First-principles data

InGaNAs [#156], +1.2% uniaxial strain parallel to [0001] by PET-OMAD-S (machine-learned potential) -> mean atomic volume 19.0 Å^3/atom
CuInO$_2$ (copper indium oxide) [#99] by LDA -> electronic density of states near the Fermi level (within about 0.2 eV) 0.297 states/eV per atom, average v$_F$ 5.634 10⁵ m/s
AgCrSe$_2$ (silver chromium diselenide) [#160], under biaxial strain of +1.5% in the (11$\bar{2}$0) plane by PBE -> lattice strain Δd/d$_0$ of the (11$\bar{2}$0) planes -1.398 %
CuPt-ordered InAlP2 [R3m], -3.6% biaxial strain in the (0001) plane by PBEsol -> mean atomic volume 21.7 Å^3/atom